First-principles data

compound  system  theory  remark  result
Ta(110) (clean surface)  Cl atom (bonded to Hf, and to Ta of the surface; one of 2 alike) of intact adsorbed HfCl4, coverage 0.81 per nm²  r2SCAN ΔSCF on r2SCAN+rVV10 geometries  its lab check passed, but had no case like this; partly dissociated, with a bond stretched by over 18%  Cl 2p3/2 core-level binding energy relative to EF (calibrated against one experimental peak) 199.34 eV
aminated (001) surface of monoclinic HfO2 with 3.8 bridging NH2 and 3.8 bridging OH groups per nm²  Cl atom (bonded to N of the surface) of reacted Cl2 (split into Cl (on Hf) and Cl (on N)), coverage 0.95 per nm²  HSE06 ΔSCF on r2SCAN+rVV10 geometries  its lab check passed, but had no case like this; the surface is metastable, as it has a lower form; other products may be lower; less sure, as electrons probably drifted into a level that the hole pulls down  Cl 2p3/2 binding energy (referenced to the vacuum level of the adsorbate-free surface, calibrated to one measured line) 204.46 eV
hydroxylated (001) surface of anatase TiO2 with 4.7 terminal OH groups per nm²  Cl atom (in Cl5Si2; bonded to Si; one of 5 alike) of the adsorbed product of the step O-H* + Si2Cl6 → O-Si(SiCl3)Cl2* + HCl (SiCl3 = trichlorosilyl), coverage 0.78 per nm²  r2SCAN ΔSCF on r2SCAN+rVV10 geometries  its lab check passed, but had no case like this; the real surface's full reconstruction is left out; the product may have lower forms  Cl 2p3/2 binding energy (referenced to the vacuum level of the adsorbate-free surface, calibrated to one measured line) 205.32 eV
Pt(111) (clean surface)  Cl atom (bonded to 3 Pt of the surface) of the adsorbed product of the step TiCl4 → TiCl3* + Cl*, coverage 0.94 per nm²  RPBE ΔSCF on r2SCAN+rVV10 geometries  its lab check passed, but had no case like this; the program warned about the relaxation's electronic state; the product may have lower forms  Cl 2p3/2 core-level binding energy relative to EF (calibrated against one experimental peak) 198.50 eV
fluorinated wurtzite ZnO(10-10) with 11.9 F per nm²  Cl atom (bonded to 2 Zn of the surface) of reacted ZrCl4 (split into Cl3F2Zr (with F2 from the slab, on O and Zn) and Cl (on Zn)), coverage 0.75 per nm²  PBEsol ΔSCF on r2SCAN+rVV10 geometries  its lab check passed, but had no case like this; the surface is metastable, as it has a lower form; other products may be lower  Cl 2p3/2 binding energy (referenced to the vacuum level of the adsorbate-free surface, calibrated to one measured line) 205.64 eV
W(110) (clean surface)  Cl atom (bonded to 3 W of the surface; one of 3 alike) of reacted WOCl4 (split into ClOW (on W) and 3 × Cl (on W)), coverage 0.88 per nm²  r2SCAN ΔSCF on r2SCAN+rVV10 geometries  its lab check passed, but had no case like this; other products may be lower  Cl 2p3/2 core-level binding energy relative to EF (calibrated against one experimental peak) 199.53 eV
chlorinated α-Al2O3(0001), with 5.1 terminal Cl and 5.1 bridging OH per nm²  surface Cl atom (bonded to Al, and to Hf of the adsorbate; accepting an H bond from O; 0.2 Å below the adsorbate-free surface's top heavy atom) beside the adsorbed product of the step O-H* + Hf(NEtMe)4 → O-Hf(NEtMe)3* + HNEtMe, coverage 0.73 per nm²  r2SCAN ΔSCF on r2SCAN+rVV10 geometries  its lab check passed, but had no case like this; the product may have lower forms  Cl 2p3/2 binding energy (referenced to the vacuum level of the adsorbate-free surface, calibrated to one measured line) 205.55 eV
bare GaAs(110) surface  Cl atom (in Cl3Si; bonded to Si; one of 6 alike) of the adsorbed product of the step Si2Cl6 → SiCl3* + SiCl3* (SiCl3 = trichlorosilyl), coverage 0.74 per nm²  PBEsol ΔSCF on r2SCAN+rVV10 geometries  its lab check passed, but had no case like this; the product may have lower forms  Cl 2p3/2 binding energy (referenced to the vacuum level of the adsorbate-free surface, calibrated to one measured line) 204.25 eV